Computed values

* Si jump around site 16 (Si-O-Si bond angles of 139° and 152°) along O-Si⁴⁺-O in Si(111)/SiO$_{2}$ interface model A: HSE06 (VASP, on relaxed structures) ΔE$_{f}$ referenced to the same atom in the Si crystal 4.23 eV, energy change ΔE of the diffusion jump 0.634 eV, migration barrier height ΔE$_{m}$ 2.55 eV